Simulation summary

With HISS, we obtain for Ag6 Rh1 (I4/mmm) a net spin moment of 0.2 μB per atom.
With PBEsol+SOC, we obtain for MnCdS2 (P-4m2) (remark: not the ground state) a net spin moment of 1.2 μB per atom.